Calculated properties

Crystal & Space group & System & Functional & Remark & ω$_{max}$(Γ) [cm^-1] \\
\hline
monoclinic Ag1 In1 O8 Te2 & #12 & +1.5% biaxial strain parallel to (001) & PBEsol & doubtful: it relaxed to a cell whose proportions differ from the given one's by over 8%; without LO-TO splitting & 785 \\
Cs2MoOBr5 & I4mm & - & PBEsol & without LO-TO splitting & 959 \\
orthorhombic ordered Ta$_{0.5}$Nb$_{1.5}$Au & #38 & - & r2SCAN & without LO-TO splitting & 248 \\
tetragonal calcium metatantalate & #123 & - & MACE-MPA-0 (machine-learned potential) & without LO-TO splitting & 928 \\
cubic Ca1 Cs2 F6 Mg1 & #225 & - & r2SCAN+D3(BJ) & without LO-TO splitting & 432 \\
tetragonal Ca2 Na1 O1 Sb1 & #123 & - & SOGGA & without LO-TO splitting & 364 \\
HfZrCo2Zn & Imm2 & +2.25% uniaxial strain along [010] & MACE-MPA-0 (machine-learned potential) & without LO-TO splitting & 246 \\
CdSnSe2 & P4/mmm & - & rVV10 & without LO-TO splitting & 117 \\